First-principles data

ZnInGaO4 (space group R3m), Ti on Ga's site, ordered model, charge +1 by PBEsol (partly with r²SCAN force constants) + T-matrix (remark: not checked against measurements; the defect's scattering is probably a little low; a charged defect's resonance can depend on the cell's size; the real, disordered material conducts heat much less well) => f_res,min from the phonon scattering phase shifts, sharp or broad resonance 2.9 THz
zinc-blende GeSi, Ni in an interstitial position (Niᵢ), ordered model, charge q = 0 by HSE06 (partly with r²SCAN force constants) + T-matrix (remark: not checked against measurements; the real, disordered material conducts heat much less well; rough, as an atom is too loosely held to be harmonic) => f_res,min from the phonon scattering phase shifts, sharp or broad resonance 1.6 THz
4H-silicon carbide (space group #186), Ga substitutional on C (Ga(C)), 4H phase, h site of the C sublattice, +2 charge state, spin moment 3 μB by HSE06 (partly with r²SCAN force constants) + T-matrix (remark: not checked against measurements; the defect's scattering is probably a little low; a charged defect's resonance can depend on the cell's size; leaves out scattering by the defect's spin or reorientation; from a small supercell, whose images affect the defect strongly) => f_res,min from the phonon scattering phase shifts, sharp or broad resonance 4.0 THz
cubic gallium arsenide, Si substitutional on Ga (Si(Ga)), defect charge of +1 by PBEsol (partly with r²SCAN force constants) + T-matrix (remark: not checked against measurements; the defect's scattering is probably a little low; a charged defect's resonance can depend on the cell's size) => f_res,min from the phonon scattering phase shifts, sharp or broad resonance 3.2 THz
wurtzite GaN (space group P63mc), Sb on Ga's site, charge +2 by HSE06 (partly with r²SCAN force constants) + T-matrix (remark: not checked against measurements; the defect's scattering is probably a little low; a charged defect's resonance can depend on the cell's size) => f_res,min from the phonon scattering phase shifts, sharp or broad resonance 4.3 THz
zinc-blende boron phosphide (space group #216), Si in an interstitial position (Siᵢ), uncharged by r²SCAN + T-matrix (remark: not checked against measurements) => f_res,min from the phonon scattering phase shifts, sharp or broad resonance 4.7 THz